DFT results

At the HSE06 level, Li2HgSiS2Se2 (Aem2) shows a ΔE relative to the Fmm2 configuration of 4.842 meV per atom.

At the r2SCAN level, Ag2HgGeSe2Te2 (P1) shows a ΔE relative to the Fmm2 configuration of 33.88 meV per atom.

At the WC level, Ag2CdSnS2Se2 (P1) (remark: doubtful: it includes the strain energy of another functional's geometry) shows a ΔE relative to the Fmm2 configuration of 79.23 meV per atom.

According to CAM-B3LYP, Na4C4P3N (Amm2) (remark: doubtful: it includes the strain energy of another functional's geometry) has a ΔE relative to the Fmm2 configuration of 0.241 meV per atom.

At the HSE06 level, ScMo2AlIn3 (Cmmm) (Cmmm-type order, 50% pairs of dissimilar atoms) (remark: doubtful: it includes the strain energy of another functional's geometry) shows a ΔE relative to the Fmm2 configuration of -0.278 meV per atom.

At the vdW-DF-cx level, Cs2RbTaS2Se2 (Ccc2) (remark: doubtful: it includes the strain energy of another functional's geometry) shows a ΔE relative to the Fmm2 configuration of -11.66 meV per atom.

According to LDA, Rh2CuNiAl2 (Cmmm) (remark: doubtful: it includes the strain energy of another functional's geometry) has a ΔE relative to the Fmm2 configuration of -8.601 meV per atom.

At the optPBE-vdW level, Ag2SnSiTe4 (Ama2) (remark: doubtful: it includes the strain energy of another functional's geometry) shows a ΔE relative to the Fmm2 configuration of 69.00 meV per atom.